clean (110) facet of Mo, reaction MoCl5 → MoCl5* (between the inhibitors) at a full inhibitor layer of hexanethiol (bound by HexSH → C6H13S* + ½ H2; 5.9 per nm²), less one molecule per cell,, 1.54 nm² of surface per supercell by r2SCAN+rVV10 (remark: not checked against measurements; the inhibitors move aside, over an unknown barrier; the reference layer relaxed to a lower form; the top may be a constrained point on the way into the layer) => transition-state energy (relative to the separated reactants) -1.22 eV
bare CoSi2(111), ending in a Si-Co-Si trilayer versus amorphous SiO2 with 4.1 OH per nm², initial uptake of Mo(CO)6 with no inhibitor, at 10 Pa precursor by transition-state theory on rev-vdW-DF2//r2SCAN+rVV10 (no better than guessing on published processes) (remark: this method missed its lab check on sticking probabilities; first steps on ideal surfaces, not a film's selectivity; one patch of a glass that a learned potential made; the limits are for a further step that takes 1 s or no time; the slab has a lower form; this approach missed its lab check on selectivity; uptake on CoSi2(111) is rough) => lower limit of log10 of the uptake rate on CoSi2(111) over that on SiO2 (150 °C) 5.7, lower limit of log10 of the uptake rate on CoSi2(111) over that on SiO2 (250 °C) 1.7, lower limit of log10 of the uptake rate on CoSi2(111) over that on SiO2 (350 °C) -1.1, upper limit of log10 of the uptake rate on CoSi2(111) over that on SiO2 (150 °C) 6.9, upper limit of log10 of the uptake rate on CoSi2(111) over that on SiO2 (250 °C) 4.9, upper limit of log10 of the uptake rate on CoSi2(111) over that on SiO2 (350 °C) 3.6
OH-terminated amorphous SiO2 (4.1 OH nm⁻²), reaction C6H15Si* + H2 → C6H16Si + H* at a full inhibitor layer of butyl(dimethylamino)dimethylsilane (bound by SiMe2(nBu)(NMe2) + H* → SiC6H15* + C2H7N; 2.1 per nm²), 1.45 nm² periodic slab, gas held at 10 Pa by transition-state theory on r2SCAN+rVV10 (remark: this method missed its lab check on layers' densities and losses; one patch of a glass that a learned potential made; the slab has a lower form) => Arrhenius activation energy of the reaction from the adsorbed state (250 °C) 2.52 eV, log10 of the prefactor of the reaction from the adsorbed state in s⁻¹ (250 °C) 11.3, log10 of the rate constant of the reaction from the adsorbed state in s⁻¹ (250 °C) -13.0, log10 of the reverse rate constant in s⁻¹ (250 °C) 0.4, log10 of the reaction probability per collision (250 °C) -27.7
OH-terminated amorphous HfO2 (6.7 OH nm⁻²), inhibitor layer of FC6H4NH2 (bound by FC6H4NH2 + OH* → C6H5NF* + H2O), 1.19 nm² of surface per supercell by optB88-vdW//r2SCAN+rVV10 (remark: r2SCAN+rVV10 missed its lab check on layers' densities and losses; one patch of a glass that a learned potential made) => saturation coverage (until sites run out or further molecules gain over 0.5 eV less than the first) 4.2 molecules per nm²
bare cubic TaN(100), distorted, reaction C4H12NSi* + NH3 → C4H14N2Si + H* at a full inhibitor layer of bis(dimethylamino)dimethylsilane (bound by SiMe2(NMe2)2 → SiC4H12N* + C2H6N*; 1.3 per nm²), 1.54 nm² cell by rev-vdW-DF2//r2SCAN+rVV10 (remark: r2SCAN+rVV10 missed its lab check on layers' densities and losses; from a constrained structure, not a true saddle; its electronic state is in doubt; the ideal slab's distortion is peculiar to this cell) => transition-state energy (relative to the separated reactants) 1.70 eV
clean (110) facet of W, reaction [C4H9S]* + Mo(NtBu)2(NMe2)2 → NMe2* + [C4H9S]Mo(NtBu)2(NMe2) (Mo(NtBu)2(NMe2)2 = bis(tert-butylimido)bis(dimethylamido)molybdenum) at a full inhibitor layer of butanethiol (bound by BuSH → C4H9S* + ½ H2; 6.1 per nm²), 1.48 nm² of surface per supercell by optB88-vdW//r2SCAN+rVV10 (remark: not checked against measurements; an inhibitor lifts off the surface, over an unknown barrier; from a constrained structure, not a true saddle) => transition-state energy (relative to the separated reactants) 7.71 eV, activation barrier (from the adsorbed state) 8.53 eV
Cu(100)-c(2×2)-Cl (fourfold hollow sites), reaction Ru(tmm)(CO)3 → Ru(tmm)(CO)2* + CO* (and then CO leaves to the gas; Ru(tmm)(CO)3 = tricarbonyl(trimethylenemethane)ruthenium), 1.01 nm² periodic slab, gas held at 10 Pa by transition-state theory on r2SCAN+rVV10 (remark: not checked against measurements) => Arrhenius activation energy of desorption of the gaseous product (250 °C) 0.74 eV, log10 of the prefactor of desorption of the gaseous product in s⁻¹ (250 °C) 15.7, log10 of the rate constant of desorption of the gaseous product in s⁻¹ (250 °C) 8.6
bare Co(0001), reaction Mo(NtBu)2(NMe2)2 → C12H29MoN4* + H* (by C-H scission; Mo(NtBu)2(NMe2)2 = bis(tert-butylimido)bis(dimethylamido)molybdenum), 1.47 nm² cell, gas at 10 Pa by transition-state theory on optB88-vdW//r2SCAN+rVV10 (remark: r2SCAN+rVV10 missed its lab check on sticking probabilities; with estimated vibrations) => log10 of the rate constant of the reaction from the adsorbed state in s⁻¹ (250 °C) 6.7
Si(100)-2×1 fully covered by H–Si–Si–NH2 dimers with the same orientation along the row, tetrakis(ethylmethylamido)hafnium adsorbed, 1.18 nm² of surface per supercell by transition-state theory on rev-vdW-DF2//r2SCAN+rVV10 (remark: not checked against measurements; crowded by its periodic images) => log10 of the rate constant of molecular desorption in s⁻¹ (150 °C) 12.2
amorphous Si3N4 with 4.3×10¹⁴ cm⁻² NH2 and 4.3×10¹⁴ cm⁻² NH, reaction N-H* + MoCl5 → N-MoCl4* + HCl at a full inhibitor layer of phenol (bound by phenol → C6H5O* + H*; 1.7 per nm²), less one molecule per cell,, 1.16 nm² periodic slab, gas held at 10 Pa by transition-state theory on r2SCAN+rVV10 (remark: not checked against measurements; its edge-sharing tetrahedra may be unusually reactive; one patch of a glass that a learned potential made; the slab has a lower form; with estimated vibrations) => log10 of the reverse rate constant in s⁻¹ (400 °C) 9.3, log10 of the reaction probability per collision (400 °C) -0.3
clean (0001) facet of Ru, reaction [C4H9S]* + Ru(acac)3 → acac* + [C4H9S]Ru(acac)2 (Ru(acac)3 = tris(acetylacetonato)ruthenium) at a full inhibitor layer of butanethiol (bound by BuSH → C4H9S* + ½ H2; 5.7 per nm²), less one molecule per cell,, 1.57 nm² of surface per supercell by rev-vdW-DF2//r2SCAN+rVV10 (remark: not checked against measurements; a structure isn't fully relaxed; a surface atom is drawn up, over an unknown barrier; from a constrained structure, not a true saddle) => transition-state energy (relative to the separated reactants) 6.01 eV, activation barrier (from the adsorbed state) 6.82 eV
bare TiN(100), RuO4 adsorbed on a full inhibitor layer of butyltrihydroxysilane (bound by Si(nBu)(OH)3 → SiC4H11O3* + ½ H2; 5.6 per nm²), less one molecule per cell,, 1.78 nm² cell by optB88-vdW//r2SCAN+rVV10 (remark: not checked against measurements; includes a rearrangement of the surface; its electronic state is in doubt; the adsorbed precursor is ionized, so this holds only at about one per cell) => molecular adsorption energy (negative if bound) -1.39 eV
Ru(0001) surface covered by disordered RuO2 with 3.8 OH/nm² (Ru native-oxide model), reaction MoO2Br2 → MoO2Br* + Br*, 1.57 nm² periodic slab, gas held at 10 Pa by transition-state theory on r2SCAN+rVV10 (remark: this method missed its lab check on sticking probabilities; includes a change of the surface's moments; one patch of a glass that a learned potential made; the adsorbed molecule has a nearly broken bond; the saddle may be that of another motion; with estimated vibrations) => log10 of the prefactor of the reaction from the adsorbed state in s⁻¹ (250 °C) 13.5, log10 of the rate constant of the reaction from the adsorbed state in s⁻¹ (250 °C) 0.4
W-terminated WC(0001), bare, reaction MoO2Cl2 → MoOCl* + O* + Cl* (in which further bonds part too), 0.88 nm² of surface per supercell by r2SCAN+rVV10 (remark: a structure isn't fully relaxed; other bonds change too) => Mo-O distance at the transition state (a bond that the reaction breaks) 2.92 Å, lower bound on the transition state's imaginary frequency 80 cm-1
hydroxylated hexagonal La2O3(0001), with 10.0 OH per nm², bis(ethylcyclopentadienyl)ruthenium adsorbed on a full inhibitor layer of aniline (bound by aniline + OH* → C6H6N* + H2O; 3.3 per nm²), less one molecule per cell,, 1.20 nm² cell, gas at 10 Pa by transition-state theory on optB88-vdW//r2SCAN+rVV10 (remark: not checked against measurements; the slab has a lower form; the surface has many forms, and lower ones may exist; with estimated vibrations) => log10 of the equilibrium fractional coverage by the intact molecule, ignoring reactions (250 °C) -4.1
amorphous TiO2 with 4.1 OH per nm² after the reaction O-H* + Mo(PhEt)2 → O-Mo(PhEt)(PhEt·H)*, reaction Mo(PhEt)(PhEt·H)* + H2 → MoH(PhEt)(PhEt·H)* + H* (with that H on an atom that held the fragment), 1.46 nm² periodic slab, gas held at 10 Pa by transition-state theory on HSE06-D3(BJ)//r2SCAN+rVV10 (remark: not checked against measurements; a by-product's leaving isn't counted; a lower path may exist; a product has no bond to the surface, and might desorb; one patch of a glass that a learned potential made; other bonds change too; the precursor's own reaction is doubtful; the product can fall back, so it assumes a further step that takes 1 s; with estimated vibrations) => log10 of the net rate per site in s⁻¹, ignoring competing reactions (150 °C) -11.0, log10 of the net rate per site in s⁻¹, ignoring competing reactions (250 °C) -9.4, log10 of the net rate per site in s⁻¹, ignoring competing reactions (350 °C) -9.6, log10 of the net rate per site in s⁻¹, ignoring competing reactions (450 °C) -9.7
wurtzite CoO(0001) with 5.7 bridging OH per nm² (a model of cobalt's native oxide), bis(ethylcyclopentadienyl)ruthenium adsorbed on a full inhibitor layer of butylphosphonic acid (bound by BuPO3H2 → PC4H10O3* + H*; 2.8 per nm²), less one molecule per cell,, 1.40 nm² cell by optB88-vdW//r2SCAN+rVV10 (remark: not checked against measurements; this method nearly closes the oxide's gap) => molecular adsorption energy (negative if bound) -1.42 eV
bare cubic TaN(100), distorted versus amorphous Si3N4 with 4.3 NH2 and 4.3 NH per nm², initial uptake of bis(acetylacetonato)dioxomolybdenum with no inhibitor, precursor at 10 Pa by transition-state theory on optB88-vdW//r2SCAN+rVV10 (no better than guessing on published processes) (remark: r2SCAN+rVV10 missed its lab check on sticking probabilities; first steps on ideal surfaces, not a film's selectivity; one patch of a glass that a learned potential made; the slab has a lower form; this approach missed its lab check on selectivity; uptake on Si3N4 may be too low; uptake on TaN(100) may be too high) => log10 of the uptake rate on TaN(100) over that on Si3N4 (150 °C) 0.1, log10 of the uptake rate on TaN(100) over that on Si3N4 (250 °C) 0.8, log10 of the uptake rate on TaN(100) over that on Si3N4 (350 °C) 1.7
clean C54-TiSi2(001), reaction Mo(PhEt)2 → C16H19Mo* + H* (by C-H scission; Mo(PhEt)2 = bis(ethylbenzene)molybdenum), 1.57 nm² of surface per supercell by rev-vdW-DF2//r2SCAN+rVV10 (remark: not checked against measurements; a structure isn't fully relaxed; the slab has a lower form) => reaction energy (from the separated reactants to the adsorbed products) -2.88 eV
clean CoSi2(111) terminated by a Si-Co-Si trilayer, reaction MoO2Cl2 → MoO2Cl* + Cl* at a full inhibitor layer of (dimethylamino)trimethylsilane (bound by SiMe3(NMe2) → SiC5H14N* + H*; 2.7 per nm²), 1.10 nm² of surface per supercell by optB88-vdW//r2SCAN+rVV10 (remark: not checked against measurements; the inhibitors move aside, over an unknown barrier) => reaction energy (from the separated reactants to the adsorbed products) -1.43 eV
OH-terminated amorphous Al2O3 (7.2 OH nm⁻²), reaction MoCl5 → MoCl4* + Cl* at a full inhibitor layer of (dimethylamino)dimethyl(3,3,3-trifluoropropyl)silane (bound by SiMe2(C2H4CF3)(NMe2) + H* → SiC5H10F3* + C2H7N; 1.8 per nm²), 1.11 nm² periodic slab, gas held at 10 Pa by transition-state theory on HSE06-D3(BJ)//r2SCAN+rVV10 (remark: not checked against measurements; an unconfirmed saddle; one patch of a glass that a learned potential made; other bonds change too; the slab has a lower form; with estimated vibrations) => Arrhenius activation energy of the reaction from the adsorbed state (400 °C) 0.97 eV, log10 of the rate constant of the reaction from the adsorbed state in s⁻¹ (400 °C) 5.9, log10 of the forward rate per site in s⁻¹, ignoring the reverse reaction (400 °C) -3.0
clean (010) surface of orthorhombic NiSi (Pnma, b < a and b < c), reaction [C4H9S]* + Ru(EtCp)2 → EtCp* + [C4H9S]Ru(EtCp) (Ru(EtCp)2 = bis(ethylcyclopentadienyl)ruthenium) at a full inhibitor layer of butanethiol (bound by BuSH → C4H9S* + H*; 4.4 per nm²), less one molecule per cell,, 1.13 nm² of surface per supercell by rev-vdW-DF2//r2SCAN+rVV10 (remark: not checked against measurements; from a constrained structure, not a true saddle; the reference layer relaxed to a lower form; the slab has a lower form) => transition-state energy (relative to the separated reactants) 2.96 eV, activation barrier (from the adsorbed state) 3.54 eV
hydroxylated m-ZrO2(-111) surface (4.5 bridging OH/nm²), bis(acetylacetonato)dioxomolybdenum adsorbed, 1.33 nm² of surface per supercell by transition-state theory on optB88-vdW//r2SCAN+rVV10 (remark: not checked against measurements; includes a rearrangement of the surface) => Arrhenius activation energy of molecular desorption (250 °C) 1.92 eV, log10 of the rate constant of molecular desorption in s⁻¹ (150 °C) -1.8, log10 of the rate constant of molecular desorption in s⁻¹ (250 °C) 2.6, log10 of the rate constant of molecular desorption in s⁻¹ (350 °C) 5.6, log10 of the rate constant of molecular desorption in s⁻¹ (450 °C) 7.7
a-MoO3 surface (4.1 OH nm⁻²) representing the native oxide of molybdenum, reaction Ru(tmm)(CO)3 → Ru(tmm)(CO)2* + CO (Ru(tmm)(CO)3 = tricarbonyl(trimethylenemethane)ruthenium) at a full inhibitor layer of butylphosphonic acid (bound by BuPO3H2 + OH* → PC4H10O3* + H2O; 3.4 per nm²), 1.46 nm² of surface per supercell by rev-vdW-DF2//r2SCAN+rVV10 (remark: not checked against measurements; one patch of a glass that a learned potential made) => reaction energy (from the separated reactants to the adsorbed products) 1.21 eV
clean (111) facet of Rh, reaction MoCl5 → MoCl4* + Cl* at a full inhibitor layer of butanethiol (bound by BuSH → C4H9S* + ½ H2; 7.0 per nm²), 0.99 nm² of surface per supercell by r2SCAN+rVV10 (remark: not checked against measurements; a structure isn't fully relaxed; a surface atom is drawn up, over an unknown barrier; from a constrained structure, not a true saddle; r2SCAN+rVV10's magnetism here may be an artefact; the adsorbed precursor is ionized, so this holds only at about one per cell) => activation barrier (from the adsorbed state) 4.56 eV
AlN(0001), with NH2 on three in four of the top Al atoms and NH3 on the rest, carrying the product of Mo(C6H6)2 → Mo(C6H6)* + C6H6, H2 adsorbed, 1.00 nm² periodic slab, gas held at 10 Pa by transition-state theory on HSE06-D3(BJ)//r2SCAN+rVV10 (remark: not checked against measurements; its electronic state is in doubt; the polar slab has an unscreened field; the precursor's own reaction is doubtful) => log10 of the equilibrium fractional coverage by the intact molecule, ignoring reactions (250 °C) -6.3